First-principles data

According to DFT-PBEsol, the SrMgZn(112̄0) surface (P6̄m2, no. 187) (12.0 Å film) has an electron work function of 3.08 eV.

According to r²SCAN+SOC, the Pd₄Au₄Bi(110) surface (I4/mmm, no. 139) (12.3 Å film) has an electron work function of 5.08 eV.

According to DFT-PBEsol, the CoNi₄(100) surface (C2/m, no. 12) (7.1 Å film) has an electron work function of 4.87 eV.

At the vdW-DF2 level, the Mg₂Pd₅Al(100) surface (Pbam, no. 55) (8.1 Å film) shows an electron work function of 4.46 eV.